Computed values

Ge vacancy defect near the (001) Ge/Al₂O₃ interface, 0.6 Å into the Ge from interface 1, the upper (001) face of Ge against Al2O3, at a site bonded to 2 Ge + 2 O by HSE06 (remark: one site in one model; shallow levels aren't counted; the defect moves or rebonds away from this site; includes a wider rearrangement of the stack; the carrier is trapped on other atoms nearby; its rebonding leaves an atom further out short of a bond) -> energetically favored charge state with EF at the VBM of germanium -1 e, charge state of lowest formation energy at the Ge conduction band minimum -4 e